Calculated properties

crystal & symmetry & functional & remark & formation energy per atom [eV atom⁻¹] & measured \\
\hline
ordered TiSe$_{2.5}$S$_{0.5}$ & #6 & r²SCAN+D3(BJ) & - & -1.01 & - \\
Li$_{3}$CrO$_{8}$ & #121 & DFT-PBEsol & - & -1.22 & - \\
Ge$_{3}$SeTe$_{2}$ & #156 & DFT (LDA) & - & -0.14 & - \\
SrRuTeO$_{6}$ & #149 & MACE-MPA-0+D3(BJ) (machine-learned potential) & - & -1.76 & - \\
Ba$_{3}$N$_{2}$ (barium nitride) & #12 & DFT-PBEsol & - & -0.48 & Ba3N2 (phase not stated): formation enthalpy -90 kcal/mol (298 K) \\
TaNb$_{6}$WC$_{4}$ & #156 & PET-OMAD-S (machine-learned potential) & - & -0.50 & - \\
HfTaMoS$_{6}$ & #146 & MACE-MPA-0 (machine-learned potential) & doubtful: it includes the strain energy of another functional's geometry & -1.04 & - \\
Ni4AgCuAl2 & R-3m & DFT-r2SCAN & doubtful: it includes the strain energy of another functional's geometry & -0.26 & - \\